## aqueous Zn(OH)(H2O)2-OSn(OH)3, before any attack on the bond shown by the dash
B3LYP-D4/C-PCM results
Zn-O distance (bond to the leaving group): 1.940 Å

## second transition state in the aqueous cleavage of the Zn-O bond of Zn(OH)(H2O)2-OGa(OH)2(H2O) (a cluster model of an oxide of In, Ga, Zn or Sn, such as IGZO or ITO) by HF, 3 further explicit waters, etchant at 1 mol/L, a path on which the metal first binds the new group; at this point: Zn-O breaks
B3LYP-D4/C-PCM results
Zn-O distance (bond to the leaving group): 2.647 Å
magnitude of the imaginary frequency: 113 cm-1

## the first transition state in the aqueous cleavage of the Zn-O bond of Zn(OH)(H2O)2-OIn(OH)2(H2O) (a cluster model of an oxide of In, Ga, Zn or Sn, such as IGZO or ITO) by HF2⁻, 3 further explicit waters, etchant at 1 mol/L, a path on which the metal first binds the new group; at this point: Zn-F forms
B3LYP-D4/C-PCM results
Zn-O distance (bond to the leaving group): 2.045 Å
magnitude of the imaginary frequency: 101 cm-1
Zn-F distance (forming bond): 2.553 Å
angle between the forming bond and the bond to the leaving group: 69 degrees

## gaseous Zn(OtBu)⁻, singlet, anion of: (tert-butoxo)zinc
ωB97X-D3(BJ) results
Zn-O distance: 2.010 Å

## gaseous ZnO⁺, doublet, cation of: zinc monoxide
ωB97X-D3(BJ) results
Zn-O distance: 1.792 Å

## gaseous Zn(tfac)2, tfac: trifluoroacetylacetonato
PBE0-D3(BJ) results
Zn-O distance (centre to ligand): 1.939 Å
intrinsic atomic orbital charge on the central Zn: 1.54 e
Bader charge on the central Zn: 1.40 e

## first intermediate in the aqueous cleavage of the Zn-O bond of Zn(OH)(H2O)2-OIn(OH)2(H2O) (a cluster model of an oxide of In, Ga, Zn or Sn, such as IGZO or ITO) by HF2⁻, 3 further explicit waters, etchant at 1 mol/L, a path on which the metal first binds the new group; at this point: with the bond whole and a new group other than water on the metal
B3LYP-D4/C-PCM results
Zn-O distance (bond to the leaving group): 2.004 Å
Zn-F distance (new bond): 1.916 Å
angle between the new bond and the bond to the leaving group: 112 degrees

## second transition state in the aqueous cleavage of the Zn-O bond of Zn(OH)(H2O)2-OSn(OH)3 (a cluster model of an oxide of In, Ga, Zn or Sn, such as IGZO or ITO) by F⁻, 3 further explicit waters, etchant at 1 mol/L, a path on which the metal first binds the new group; at this point: Zn-O breaks
B3LYP-D4/C-PCM results
Zn-O distance (bond to the leaving group): 2.615 Å
magnitude of the imaginary frequency: 97 cm-1

## second transition state in the aqueous cleavage of the Zn-O bond of Zn(OH)(H2O)2-OZn(OH)(H2O)2 (a cluster model of an oxide of In, Ga, Zn or Sn, such as IGZO or ITO) by H3PO4, 3 further explicit waters, etchant at 1 mol/L, a path on which the metal first binds the new group; at this point: Zn-O breaks
B3LYP-D4/C-PCM results
Zn-O distance (bond to the leaving group): 2.886 Å
magnitude of the imaginary frequency: 138 cm-1

## gaseous Zn(OSiMe3)⁺, singlet, rearranged, cation of: (trimethylsiloxo)zinc
ωB97X-D3(BJ) results
Zn-O distance: 1.835 Å

## the product complex of the gas-phase ligand exchange Rh(acac)(cod) + Zn(C2H5)2 → Rh(C2H5)(cod) + Zn(C2H5)(acac), singlet; acac: acetylacetonate, cod: 1,5-cyclooctadiene
ωB97X-D3(BJ) results
Zn-O distance (bond that the reaction forms): 1.95 Å
Zn-O Mayer bond order (bond that the reaction forms): 0.96